Computed values

Within DD-r²SCAN, a technetium substitutional on aluminum in alpha-Al2O3 in R-3c (overall spin moment 1 μB when the defect charge is +3, 2 μB when it is +2) is found to have a mass-weighted displacement ΔQ between charge states +3 and +2 of 1.19 amu^½ Å and a largest atom displacement on changing charge state, +3/+2 of 0.13 Å.